DFT (LDA) run on Sr2ZrSnO6 in I4/m (remark: doubtful: it includes the strain energy of another functional's geometry) finished: energy of mixing from SrSnO3 and SrZrO3 in the I4/mcm structure = -19.84 meV/atom
SevenNet-0+D3(BJ) (machine-learned potential) run on tetragonal SnZr₃Sr₄O₁₂ in P4/m (remark: doubtful: the cell and its end members may not have kept one structure) finished: energy of mixing from SrSnO3 and SrZrO3 in the I4/mcm structure = -10.01 meV/atom